Calculated properties

- rhodochrosite (manganese(II) carbonate) (space group R-3c, no. 167): MS2 theoretical minimum vertical gap between the valence and conduction bands 3.21 eV